monoclinic Sr3TlMnO6 in C2/c, No. 15 by PBE+U -> unit cell dimension a 9.356 Å, b 9.800 Å, cell length c 7.106 Å, conventional-cell β 91.00 °